α-cristobalite SiO2(101) with 4.9 single silanols per nm², Sb atom (in C6H19N3Sb; bonded to 3 N, and to O of the surface) of reacted Sb(NMe2)3 (turned into C6H19N3Sb (with H from the slab, on O)), coverage 0.61 per nm² / r²SCAN ΔSCF on r²SCAN+rVV10 geometries (remark: its lab check passed, but had no case like this; its calibration, in a metal, may not carry over; other products may be lower; less sure, as electrons probably drifted into a level that the hole pulls down) / Sb 3d5/2 binding energy (referenced to the vacuum level of the adsorbate-free surface, calibrated to one measured line) 535.25 eV
bare GaSb(110), surface Sb atom (bonded to 3 Ga; level with the surface's top heavy atom; one of 6 alike) / r²SCAN ΔSCF on r²SCAN+rVV10 geometries (remark: its calibration, in a metal, may not carry over; less sure, as electrons probably drifted into a level that the hole pulls down) / Sb 3d5/2 core ionization energy (vacuum-level reference, calibrated using one measured peak) 532.16 eV